Computed values

DFT-r2SCAN gives trigonal MgZn<sub>3</sub>Se<sub>3</sub>Te [P3m1, no. 156] a formation energy of -0.9 eV per atom.
DFT-r2SCAN predicts that CaCd2PdPt [Cmcm] has a lowest optical phonon at the zone centre (negative if imaginary) of 30.78 cm⁻¹.